{"compound": "fully F-covered Si(111) (one terminal F per top Si)", "method": "HSE06 ΔSCF on r2SCAN+rVV10 geometries", "remark": "an idealized termination", "core-level Si 2p3/2 binding energy (interior line, about 5 Å deep, from the vacuum level, calibrated to one measured line) [eV]": 106.18}
{"compound": "CH3-functionalized α-cristobalite SiO2(101) with 4.9 Si–CH3 sites/nm²", "system": "surface Si atom (bonded to 3 O, and to Cl of the adsorbate; 2.3 Å below the adsorbate-free surface's top heavy atom) beside reacted Cl2 (split into CH3Cl (with CH3 from the slab, with no bond to the surface) and Cl (on Si)), coverage 0.61 per nm²", "method": "HSE06 ΔSCF on r2SCAN+rVV10 geometries", "remark": "its lab check passed, but had no case like this; other products may be lower", "core-level Si 2p3/2 binding energy (from the vacuum level of the adsorbate-free surface, calibrated to one measured line) [eV]": 107.99, "core-level Si 2p3/2 binding-energy shift (relative to the substrate's own line) [eV]": 0.53}
{"compound": "bare Pnma-NiSi(010) (shortest cell edge along b)", "system": "surface Si atom (bonded to 4 Ni and Si, and to Cl of the adsorbate; 0.1 Å above the adsorbate-free surface's top heavy atom; one of 2 alike) beside reacted SOCl2 (split into OS (on Ni and Si) and 2 × Cl (on Si)), coverage 0.89 per nm²", "method": "RPBE ΔSCF on r2SCAN+rVV10 geometries", "remark": "its lab check passed, but had no case like this; the thin slab distorts; the surface is metastable, as it has a lower form; other products may be lower", "core-level Si 2p3/2 binding energy (from the Fermi level, calibrated to one measured line) [eV]": 99.85, "core-level Si 2p3/2 binding-energy shift (relative to the substrate's own line) [eV]": 0.18}
{"compound": "bare β-Si3N4(0001)", "system": "surface Si atom (bonded to 4 N; 1.6 Å below the surface's top heavy atom; one of 9 alike)", "method": "PBEsol ΔSCF on r2SCAN+rVV10 geometries", "remark": "its lab check passed, but had no case like this; the surface is metastable, as it has a lower form", "core-level Si 2p3/2 binding energy (from the vacuum level, calibrated to one measured line) [eV]": 106.57}